DFT results

A free-standing 1.78 nm thick (110) film of Mo in Im-3m (8 atomic layers, with 7.1 N atoms/nm² adsorbed in an ordered layer on the top face) was studied in RPBE on rescaled r²SCAN geometries (remark: not checked against measurements), where its adsorption energy per N atom relative to ½ N₂ (negative = bound, no ZPE) equals -1.23 eV.
Within r2SCAN meta-GGA, a freestanding 1.71 nm (0001) film of hexagonal ruthenium in P6₃/mmc, no. 194 (slab of 8 atomic layers, ordered N adlayer (7.9 atoms/nm²) on the top surface) (remark: not checked against measurements) is found to have an adsorption energy per N atom relative to ½ N₂ (negative = bound, no ZPE) of -0.67 eV.